β1-trinickel silicide by revTPSS -> compression modulus 252 GPa